{"compound": "Sc₂S", "space_group": "P3̄m1, no. 164", "system": "+3.6% uniaxial strain along [1-100]", "method": "HSE06 hybrid DFT", "calculated band gap [eV]": 0.00}
{"compound": "AlGaS5", "space_group": "I-4", "method": "DD-PBE0", "calculated band gap [eV]": 2.77}